tetragonal lanthanum dicarbide, (110) surface plane, 5.6 Å film | GGA-PBE | average DOS within approximately ±0.2 eV of the Fermi level: 0.344 states/eV per atom
NbWTe4 (Cm), sheet, 1 layer | PBE+D3(BJ) | average DOS within approximately ±0.2 eV of the Fermi level: 0.662 states/eV per atom
platinum nickel germanide PtNiGe₂ (#11), (010) surface plane, 3.6 Å film | GGA-PBE | average DOS within approximately ±0.2 eV of the Fermi level: 0.557 states/eV per atom
titanium diantimonide (#140), (101) surface plane, 8.7 Å film | r2SCAN+SOC | average DOS within approximately ±0.2 eV of the Fermi level: 0.592 states/eV per atom